Computed values

With DFT (r2SCAN), we obtain for an O atom (bonded to 1 In and 3 Zn; 3.63 Å from the defect) at interstitial H (charge -1; as a hydroxyl; nearest metals Ga at 2.4 Å, Ga at 2.4 Å, In at 3.0 Å, In at 3.0 Å and Zn at 3.3 Å) in a-In–Ga–Zn–O with cation ratio In:Ga:Zn = 3:1:1 (remark: not checked against measurements; a learned potential made the glass; metals trap two of the electrons, and in HSE06 such forms are almost never as stable as charge +1; includes a lasting rearrangement of the glass; without the cell's charged background, about 0.2 eV higher per unit of positive charge; with the core hole its sign may differ) an initial-state O 1s binding-energy shift (relative to its element's mean in the defect-free film) of 0.38 eV and an initial-state O 1s binding-energy shift (relative to the same atom without the defect) of -0.17 eV.
Calculations on an O atom (bonded to 2 In and 1 Ga; 2.93 Å from the defect) at an O vacancy (charge 0; the missing O was bonded to 2 Ga and 1 Zn; nearest metals Ga at 1.6 Å, Zn at 1.7 Å, Ga at 2.2 Å, Ga at 2.6 Å and In at 3.3 Å) in a-In–Ga–Zn–O with cation ratio In:Ga:Zn = 1:4:1 with DFT (r2SCAN) (remark: not checked against measurements; a learned potential made the glass; with the core hole its sign may differ) yield an initial-state O 1s binding-energy shift (relative to its element's mean in the defect-free film) of 0.36 eV and an initial-state O 1s binding-energy shift (relative to the same atom without the defect) of 0.23 eV.
With DFT (r2SCAN), we obtain for an O atom (bonded to 2 In and 2 Zn; 2.94 Å from the defect) at interstitial H (charge -1; as a hydroxyl; nearest metals Zn at 2.5 Å, Zn at 2.5 Å, In at 2.7 Å, In at 2.9 Å and Zn at 3.0 Å) in amorphous In-Zn-O with In:Zn = 1:2 (remark: not checked against measurements; a learned potential made the glass; it may ionize in a larger cell; metals trap two of the electrons, and in HSE06 such forms are almost never as stable as charge +1; includes a lasting rearrangement of the glass; without the cell's charged background, about 0.2 eV higher per unit of positive charge; with the core hole its sign may differ) an initial-state O 1s binding-energy shift (relative to its element's mean in the defect-free film) of 0.07 eV and an initial-state O 1s binding-energy shift (relative to the same atom without the defect) of 0.14 eV.
With DFT (r2SCAN), we obtain for an O atom (bonded to 3 In; 3.37 Å from the defect) at interstitial H (charge -1; as a hydroxyl; nearest metals In at 2.4 Å, In at 2.7 Å, In at 2.8 Å, Ga at 2.9 Å and In at 3.4 Å) in a-In–Ga–Zn–O with cation ratio In:Ga:Zn = 10:1:1 (remark: not checked against measurements; a learned potential made the glass; the structure isn't a minimum in HSE06; it may ionize in a larger cell; metals trap two of the electrons, and in HSE06 such forms are almost never as stable as charge +1; includes a lasting rearrangement of the glass; without the cell's charged background, about 0.2 eV higher per unit of positive charge; with the core hole its sign may differ) an initial-state O 1s binding-energy shift (relative to its element's mean in the defect-free film) of 0.09 eV and an initial-state O 1s binding-energy shift (relative to the same atom without the defect) of 0.10 eV.